First-principles data

Task: estimate the HSE06 on r²SCAN geometries result for an O atom (bonded to 1 In, 1 Ga and 1 Zn; 3.09 Å from the defect) at an O vacancy (charge +2; the missing O was bonded to 1 In and 2 Zn; nearest metals In at 2.3 Å, Zn at 2.5 Å, Zn at 2.8 Å, Ga at 3.2 Å and Ga at 3.4 Å) in reduced-density amorphous InGaZnO4 (ρ = 4.75 g cm⁻³) (remark: such values missed their lab check; a learned potential made the glass).
Answer: quadrupole coupling C_Q of ¹⁷O 3.57 MHz